Computed values

DFT (r2SCAN) predicts that Ag4CuF6 (space group P4/mnc) has a VB1–VB2 splitting in the spin channel of the VBM of 0.00 eV and an absolute energy difference between the majority- and minority-spin VBMs of 0.34 eV.